- NiAl (nickel monoaluminide) in Pm3̄m, suspended (110)-oriented film, 3.04 nm in thickness,, 15 atomic layers, with 8.6 N atoms/nm² adsorbed in an ordered layer on the top face: r2SCAN (remark: the adsorbed layer is unstable against desorbing as molecules) height of N above the film's highest atom 0.62 Å, shortest distance from adsorbed N to Al 1.78 Å, shortest distance from adsorbed N to Ni 1.79 Å
- CoSi₂ (cobalt disilicide) in Fm3̄m, suspended (111)-oriented film, 3.07 nm in thickness,, 30 atomic layers, both faces Si-terminated and cut 0.77 Å above the next Co layer, with 8.2 N atoms/nm² adsorbed in an ordered layer on the top face: r2SCAN (remark: the adsorbed layer is unstable against desorbing as molecules) height of N above the film's highest atom 0.50 Å, shortest distance from adsorbed N to Si 1.74 Å, shortest distance from adsorbed N to Co 1.91 Å